Simulation summary

When a Cl atom (in C2H6ClSi; bonded to Si, and to Rh of the surface) of reacted SiMe2Cl2 (split into C2H6ClSi (on Rh) and Cl (on Rh)) on bare Rh(111) surface (coverage 1.01 per nm²) is calculated with r2SCAN ΔSCF on r2SCAN+rVV10 geometries (remark: not checked against measurements; other products may be lower), the core-level Cl 2p3/2 binding-energy shift (relative to Cl bonded to Si in gaseous SiMe2Cl2, after adding the adsorbate-free surface's work function) is -1.88 eV, the initial-state part of the Cl 2p3/2 shift (relative to Cl bonded to Si in gaseous SiMe2Cl2, after adding the adsorbate-free surface's work function) is 1.05 eV and the final-state (screening) part of the Cl 2p3/2 shift (relative to Cl bonded to Si in gaseous SiMe2Cl2, after adding the adsorbate-free surface's work function) is -2.93 eV. We ran r2SCAN with semicore states on an In atom (bonded to 5 O at 2.05 to 2.41 Å) in a-InGaZnO4 (cooling rate 270 K/ps) (defect-free, quenched sample 8) (remark: such values missed their lab check, which had only other elements; a learned potential made the glass) and found that its ¹¹⁵In quadrupolar coupling constant C_Q is 253 MHz.